## ZrRu3C in #221, r2SCAN structure
DFT (r2SCAN) results
ballistic conductance per area (across the (001) plane): 0.479 ×10¹⁵ S/m²
ballistic conductance per area (across the (110) plane): 0.440 ×10¹⁵ S/m²
ballistic conductance per area (across the (111) plane): 0.451 ×10¹⁵ S/m²

## D1a WNi4, r2SCAN structure
hybrid DFT (HSE06) results
ballistic conductance per area (across the (001) plane): 0.799 ×10¹⁵ S/m²
ballistic conductance per area (across the (100) plane): 0.515 ×10¹⁵ S/m²
ballistic conductance per area (across the (110) plane): 0.517 ×10¹⁵ S/m²
ballistic conductance per area (across the (101) plane): 0.745 ×10¹⁵ S/m²
ballistic conductance per area (across the (111) plane): 0.715 ×10¹⁵ S/m²

## PtGe2 in #58, r2SCAN structure, axes c < a < b
DFT-PBEsol results
ballistic conductance per area (across the (001) plane): 0.423 ×10¹⁵ S/m²
ballistic conductance per area (across the (100) plane): 0.412 ×10¹⁵ S/m²
ballistic conductance per area (across the (010) plane): 0.511 ×10¹⁵ S/m²
ballistic conductance per area (across the (110) plane): 0.482 ×10¹⁵ S/m²
ballistic conductance per area (across the (101) plane): 0.426 ×10¹⁵ S/m²
ballistic conductance per area (across the (011) plane): 0.443 ×10¹⁵ S/m²

## MAX-phase V2GaC
DFT-PBEsol results
remark: not checked against measurements
ballistic conductance per area (across the (0001) plane): 0.461 ×10¹⁵ S/m²
ballistic conductance per area (across the (10-10) plane): 0.695 ×10¹⁵ S/m²
ballistic conductance per area (across the (11-20) plane): 0.698 ×10¹⁵ S/m²
ballistic conductance per area (across the (10-11) plane): 0.694 ×10¹⁵ S/m²
ballistic conductance per area (mean over all planes): 0.641 ×10¹⁵ S/m²

## D022 Al3V in #139, D022 structure
LAK results
remark: not checked against measurements
ballistic conductance per area (across the (001) plane): 0.0977 ×10¹⁵ S/m²
ballistic conductance per area (across the (100) plane): 0.0683 ×10¹⁵ S/m²
ballistic conductance per area (across the (110) plane): 0.0648 ×10¹⁵ S/m²
ballistic conductance per area (across the (101) plane): 0.0761 ×10¹⁵ S/m²
ballistic conductance per area (across the (111) plane): 0.0706 ×10¹⁵ S/m²
ballistic conductance per area (mean over all planes): 0.0797 ×10¹⁵ S/m²

## Y3Ir in #62, r2SCAN structure, axes c < a < b
hybrid DFT (HSE06) results
ballistic conductance per area (across the (111) plane): 0.226 ×10¹⁵ S/m²

## Li7Ge2 in #65, r2SCAN structure, axes c < a < b
DFT-PBEsol results
ballistic conductance per area (across the (001) plane): 0.228 ×10¹⁵ S/m²
ballistic conductance per area (across the (100) plane): 0.132 ×10¹⁵ S/m²
ballistic conductance per area (across the (010) plane): 0.0708 ×10¹⁵ S/m²
ballistic conductance per area (across the (110) plane): 0.117 ×10¹⁵ S/m²
ballistic conductance per area (across the (101) plane): 0.218 ×10¹⁵ S/m²
ballistic conductance per area (across the (011) plane): 0.221 ×10¹⁵ S/m²

## Y3ReB7 in #63, r2SCAN structure, axes a < c < b
r2SCAN + spin-orbit coupling results
ballistic conductance per area (across the (001) plane): 0.163 ×10¹⁵ S/m²
ballistic conductance per area (across the (100) plane): 0.250 ×10¹⁵ S/m²
ballistic conductance per area (across the (010) plane): 0.154 ×10¹⁵ S/m²
ballistic conductance per area (across the (110) plane): 0.247 ×10¹⁵ S/m²
ballistic conductance per area (across the (101) plane): 0.243 ×10¹⁵ S/m²
ballistic conductance per area (across the (011) plane): 0.163 ×10¹⁵ S/m²

## La2Al3Ge4 in #64, r2SCAN structure, axes a < c < b
DFT-PBEsol results
ballistic conductance per area (across the (111) plane): 0.321 ×10¹⁵ S/m²

## hcp Pb in #194
DFT (r2SCAN) results
remark: not checked against measurements; the lattice has imaginary phonons at 295 K in one or more functionals
ballistic conductance per area (across the (0001) plane): 0.900 ×10¹⁵ S/m²
ballistic conductance per area (across the (10-10) plane): 0.830 ×10¹⁵ S/m²
ballistic conductance per area (across the (11-20) plane): 0.803 ×10¹⁵ S/m²
ballistic conductance per area (across the (10-11) plane): 0.883 ×10¹⁵ S/m²
ballistic conductance per area (mean over all planes): 0.874 ×10¹⁵ S/m²

## Pd5HgAs in #123, r2SCAN structure
r2SCAN + spin-orbit coupling results
ballistic conductance per area (across the (001) plane): 0.581 ×10¹⁵ S/m²
ballistic conductance per area (across the (100) plane): 0.499 ×10¹⁵ S/m²
ballistic conductance per area (across the (110) plane): 0.549 ×10¹⁵ S/m²
ballistic conductance per area (across the (101) plane): 0.535 ×10¹⁵ S/m²
ballistic conductance per area (across the (111) plane): 0.543 ×10¹⁵ S/m²

## YNi4B in P6/mmm
r2SCAN + spin-orbit coupling results
remark: not checked against measurements
ballistic conductance per area (across the (0001) plane): 0.629 ×10¹⁵ S/m²
ballistic conductance per area (across the (10-10) plane): 0.329 ×10¹⁵ S/m²
ballistic conductance per area (across the (11-20) plane): 0.333 ×10¹⁵ S/m²
ballistic conductance per area (across the (10-11) plane): 0.478 ×10¹⁵ S/m²
ballistic conductance per area (mean over all planes): 0.471 ×10¹⁵ S/m²

## W2OsB2 in #58, r2SCAN structure, axes c < a < b
LAK results
ballistic conductance per area (across the (111) plane): 0.600 ×10¹⁵ S/m²

## Heusler Cu2ZrAl in #225
LAK results
remark: not checked against measurements
ballistic conductance per area (across the (001) plane): 0.558 ×10¹⁵ S/m²
ballistic conductance per area (across the (110) plane): 0.598 ×10¹⁵ S/m²
ballistic conductance per area (across the (111) plane): 0.636 ×10¹⁵ S/m²
ballistic conductance per area (mean over all planes): 0.603 ×10¹⁵ S/m²

## Ca3Rh8B6 in #69, r2SCAN structure, axes a < b < c
r2SCAN + spin-orbit coupling results
ballistic conductance per area (across the (111) plane): 0.351 ×10¹⁵ S/m²

## hcp Sr in P63/mmc, r2SCAN structure
LAK results
ballistic conductance per area (across the (0001) plane): 0.293 ×10¹⁵ S/m²
ballistic conductance per area (across the (10-10) plane): 0.215 ×10¹⁵ S/m²
ballistic conductance per area (across the (11-20) plane): 0.220 ×10¹⁵ S/m²
ballistic conductance per area (across the (10-11) plane): 0.252 ×10¹⁵ S/m²